At the r2SCAN+U and HSE06 level, CrVO4-type O4PTi shows a static dielectric constant of 8.9.